DFT-r2SCAN predicts that Y4Ru7Ge6 [Im-3m, no. 229] has a single-crystal elastic constant C11 of 250 GPa, a single-crystal elastic constant C12 of 105 GPa and a single-crystal elastic constant C44 of 93.3 GPa. DFT-r2SCAN predicts that Ca5Pt2In [I4/mcm, no. 140] has an E_f of -0.8 eV per atom. r2SCAN shifted to the HSE06 gap + spin-orbit coupling predicts that AgBiSeS [P63mc, no. 186] has a theoretical E_onset − Eg of 0.20 eV, an absorption threshold for vertical transitions at α = 10 μm⁻¹ of 1.43 eV, a direct absorption coefficient at 589 nm of 34 per μm and an ideal PCE at 0.5 μm absorber thickness (direct transitions only) of 24.5 %. DFT-r2SCAN gives Ca2CuTeO6 [P21/c, no. 14] a theoretical lowest direct bandgap of 0.81 eV and a theoretical energy gap including spin-orbit interaction of 0.80 eV.